Calculated properties

Within r2SCAN, orthorhombic Bi₂Se₃ (Pnma, orthorhombic) is found to have an electron effective mass of 0.30 m_e. When Bi2Se3 (R-3m) is measured, the electron mass is 0.155 m_e.

Within r2SCAN, Ca₃Sc₂O₇ (I4/mmm, tetragonal) is found to have a formation energy of -2.96 eV/atom.

Within SevenNet-l3i5 (machine-learned potential), MnFe₃Pd₃Ni (Pmm2, orthorhombic) (+0.8% equibiaxial strain in (001)) is found to have a volume of 13.2 Å³/atom.

rock-salt InP (Fm-3m) (+2.4% uniaxial strain along [110]) was studied in HSE03, where its calculated band gap equals 0.00 eV. Measurements on unstrained InP (zincblende, F-43m) find a band gap of 1.42 eV (0 K).

InF₃ (R3̄c, rhombohedral) (-3% equibiaxial strain in (0001)) was studied in PBEsol (remark: doubtful: the pseudopotential, basis or grid may have caused an error), where its energy relative to the unstrained cell equals 2.621 meV/atom and its mean in-plane stress, positive in tension equals -0.581 GPa.

Within HSE06, Cs₂YScSe₄ (P3̄m1, trigonal) (+3.6% equibiaxial strain in (112̄0)) is found to have a strain normal to the (11-20) plane of -1.943 %.

Within HSE06, In2GaBNP3 (P1) (+1% biaxial strain in the (010) plane) is found to have a volume of 17.7 Å³/atom.

Within r2SCAN, Bi₂RuAlO₆ (R3̄m, rhombohedral) is found to have a magnetic moment of 0.10 μB/atom.

Within HSE06, GaAlAs2 (P3m1) (on the lattice of GaAlP2) is found to have a mean distance to the nearest neighbour of 2.367 Å and a mean distance from the As site to its 4 nearest neighbours of 2.369 Å.

GdInSe₂ (R3̄m, rhombohedral) was studied in WC, where its magnetic moment equals 1.75 μB/atom.

Within LDA, Sc₂FeRu₃C₂P₂ (Cm, monoclinic) is found to have a calculated band gap of 0.00 eV.

Within HISS, Mn₂Ir₂Co₂GaSi (P4̄m2, tetragonal) (+1.5% equibiaxial strain in (001)) is found to have a volume of 13.2 Å³/atom.